compound, symmetry, case, theory, result
TaRu₂Fe, Fm3̄m, "Ru_Ta⁰, 32-atom supercell, referenced to the pure elements", MACE-MPA-0 (machine-learned potential), formation energy 2.29 eV
Ti₂Ge, I4/mmm, "Sn_Ge, 1 of 10 replaced", PET-OMat-S (machine-learned potential), substitution energy 1.06 eV